At the BLYP level, phenacite-type germanium nitride shows a calculated smallest direct gap of 1.52 eV.